DFT results

Calculations on amorphous InGaZnO$_{4}$ with an O vacancy (168-atom model no. 1) with DD-PBE0 (remark: a learned potential made the glass; not checked against measurements) yield a CTL (+2/0) depth from the CBM, most stable site at each charge of 0.27 eV.